Computed values

r²SCAN+rVV10 run on polar orthorhombic (Pca21) ZrO2 with La on 6.25% of the cation sites and Ta on 6.25% of the cation sites, clamped to the polar phase's (001) plane at +2% biaxial strain, in its own lowest orientation, one quasi-random Zr28La2Ta2O64 cell finished: effective coordination number around La = 6.8, mean bond distance of La to its bonded neighbours = 2.392 angstrom, effective coordination number around Zr = 6.5, mean bond distance of Zr to its bonded neighbours = 2.152 angstrom, effective coordination number around Ta = 5.9, mean bond distance of Ta to its bonded neighbours = 2.030 angstrom